First-principles data

rhombohedral NiPtF6 (space group R-3, no. 148), +1.5% biaxial strain in (10-10), no Poisson relaxation by HSE06 (remark: without LO-TO splitting) => highest Γ-point phonon frequency 637 cm⁻¹
triclinic Cu2ScAlS3Se (space group P1, no. 1) by r²SCAN => theoretical density 3.823 g/cm3, nearest-neighbor distance averaged over all atoms 2.311 Å, cell length a 5.356 Å, length of lattice vector b 5.456 Å, lattice parameter c 6.677 Å, average distance from the Sc site to its 4 nearest neighbors 2.486 Å
orthorhombic InGaMgO4 (space group Imma, no. 74) by PET-OMat-S (machine-learned potential) => compression modulus 140 GPa
monoclinic K2YSbTe4 (space group P2/m, no. 10) by LDA => calculated band-gap energy 1.17 eV
rhombohedral SrIrZnGa (space group R3m, no. 160) by HSE06 => electronic density of states near the Fermi level (within about 0.2 eV) 0.469 states/eV per atom, mean carrier speed at the Fermi energy 5.279 10⁵ m/s
trigonal In5GaSe3S3 (space group P3m1, no. 156) by r2SCAN+D3(BJ) => cell length a 3.900 Å, lattice parameter c 24.69 Å, theoretical density 4.989 g/cm3, nearest-neighbor distance averaged over all atoms 2.553 Å, shortest bond length from In to its first coordination sphere 2.526 Å, longest center-to-vertex distance in the In coordination polyhedron 2.792 Å
monoclinic Cd2Mg2HgZnS6 (space group Cm, no. 8) by HSE06 => volume 23.6 Å3/atom
cubic boron arsenide, under uniaxial strain of -3% in the [001] direction by HSE06 => calculated band-gap energy 1.22 eV; vs observed: unstrained BAs (zincblende, F-43m): band gap 1.82 eV
cubic Tl3TaS4 (space group I-43m, no. 217) by r²SCAN => calculated band-gap energy 2.87 eV; vs observed: optical gap 2.6 eV (optical transmittance edge)
ScNbMn2 (space group P4/mmm) by r²SCAN => net spin moment 1.16 μB per atom
tetragonal Ti2IrSi2 (space group P4/mbm, no. 127) by HSE06 => calculated band-gap energy 0.00 eV
monoclinic Ca5NbO6 (space group C2/m, no. 12) by HSE06 (remark: doubtful: a missing or small moment may come from starting with too little spin, or none) => calculated band-gap energy 0.00 eV
trigonal CsAu3S2 (space group P-3m1, no. 164) by HSE06 => calculated direct gap E_g,dir 3.414 eV
monoclinic La6Sb2AsTe3 (space group C2/m, no. 12) by PET-MAD-S 1.6 (machine-learned potential) => volume 33.6 Å3/atom
triclinic SrCaSb4 (space group P-1, no. 2), -0.5% (001) biaxial strain by PBEsol (remark: without LO-TO splitting) => highest Γ-point phonon frequency 178 cm⁻¹
monoclinic Ba4PIBr4 (space group Cm, no. 8) by r²SCAN (remark: doubtful: the cell and its end members may not have kept one structure) => excess enthalpy over a mechanical mixture of C2/m Ba4PI5 and C2/m Ba4PBr5 5.222 meV/atom
Sc2Mn3Ir (space group R-3m) by PBEsol => volume 14.1 Å3/atom
tetragonal Ti2NbWN2 (space group P4mm, no. 99) by LDA (VWN) => electronic density of states near the Fermi level (within about 0.2 eV) 0.905 states/eV per atom
hexagonal Y2TeSeH2 (space group P-6m2, no. 187) by PBEsol => compression modulus 83 GPa
Zr2TaSi6 (space group C222) by r²SCAN => ΔH_f -0.49 eV per atom
trigonal Nb2WRuC4 (space group P3m1, no. 156) by r²SCAN => electronic density of states near the Fermi level (within about 0.2 eV) 0.413 states/eV per atom
tetragonal CdHfN2 (space group I4_1/amd, no. 141) by WC (remark: without LO-TO splitting) => highest Γ-point phonon frequency 519 cm⁻¹
TlInBr2Cl (space group P1) by PBEsol => compression modulus 17 GPa
MoGeP (space group P4/nmm) by LDA => calculated band-gap energy 0.00 eV
SrAl4O7 (space group C2/c), +2% uniaxial strain along [010] by PBEsol => calculated band-gap energy 3.69 eV; vs observed: SrAl4O7 (C2/c): optical gap 5.11 eV (powder, doped with 15% Dy3+, combustion synthesis, UV absorption)
tetragonal MgBeSn2P4 (space group I-4, no. 82) by PBEsol (remark: doubtful) => effective mass of electrons 0.25 m0
tetragonal Zr2TaC2N (space group I4/mmm, no. 139) by BEEF-vdW => calculated band-gap energy 0.00 eV
chalcopyrite MgSnAs2 by LDA => volume 26.8 Å3/atom
orthorhombic Hf3WO8 (space group Immm, no. 71) by r²SCAN => theoretical density 9.562 g/cm3, nearest-neighbor distance averaged over all atoms 2.041 Å, cell length a 6.346 Å
TiNi2 (space group Cmcm) by PBEsol => ΔH_f -0.44 eV per atom
Zr4Se3S5 (space group Cm) by HSE06+D3(BJ) => volume 22.3 Å3/atom
orthorhombic Ti3Ga (space group Cmcm, no. 63), fixed Ti3Si cell by HSE06 (remark: doubtful: the average over energy may be far from the value at the Fermi level itself, and can even change the other way) => electronic density of states near the Fermi level (within about 0.2 eV) 0.358 states/eV per atom